Calculated properties

Compound; Space group; Case; Theory; Remark; Result
GaPOS3; #1; chlorine dopant on an oxygen site, doped with 25% chlorine; LDA; -; "net magnetic moment of the simulation cell (spin only) 1 μ_B; largest local magnetic moment (spin contribution) 0.218 μ_B"
TaAg5Pt3; Imm2; -; r2SCAN; -; theoretical band gap 0.0 eV
PdRb2SSe (100); #44; 3.7-Å-thick slab; PBEsol; -; surface energy per unit area 0.6 J m-2
CoMoVTi; #216; neutral cobalt on the molybdenum site, 32 atoms/cell; r2SCAN; -; "N(E) within ~0.4 eV of EF 0.641 states/eV per atom; spin polarization around the Fermi energy 32.54 %; net magnetic moment of the simulation cell (spin only) 4.433 μ_B; largest local magnetic moment (spin contribution) 1.511 μ_B"
Al3In3Y2N8; #81; neutral indium-site vacancy (site 1 of 2), 32 atoms/cell; HSE06; -; "theoretical widest gap in the density of states around EF 1.651 eV; theoretical HOMO-LUMO gap 1.651 eV; net magnetic moment of the simulation cell (spin only) 1 μ_B; largest local magnetic moment (spin contribution) 0.401 μ_B"
SrCoSi; P4/nmm; neutral Si vacancy, 24-atom cell, from the pure elements; LDA; doubtful: it includes the strain energy of another functional's geometry; E_f 3.5 eV
Ag3MgCa4; #123; neutral interstitial oxygen atom, 32 atoms/cell; r2SCAN; -; N(E) within ~0.4 eV of EF 0.660 states/eV per atom
FeLa2LiO6; #148; titanium dopant on an iron site, site fraction 1/4; r2SCAN+rVV10; "not the ground state; doubtful: the moment doesn't fit the electron count, so bands are partly filled on this k-mesh"; "theoretical widest gap in the density of states around EF 1.259 eV; theoretical HOMO-LUMO gap 0.000 eV"
Ag3Pd12Ge; #123; neutral germanium on the silver site (site 2 of 2), 32 atoms/cell; r2SCAN; -; N(E) within ~0.4 eV of EF 0.746 states/eV per atom
AgPt2Y5; #140; -; HSEsol; -; N(E) within ~0.4 eV of EF 0.817 states/eV per atom
Rh2MnSc (110); #225; 6.5-Å-thick slab; HSE06; -; magnetic moment per atom 1.2 μB per atom
alpha-Li2IrO3; C2/m; Hf substituting for Ir, 1 in 6; PBEsol; -; substitutional energy -7.6 eV